When Cs2S2O3·H2O in C2/m is calculated with PBE0, the bandgap calculated with the PBE0 hybrid functional is 6.35 eV.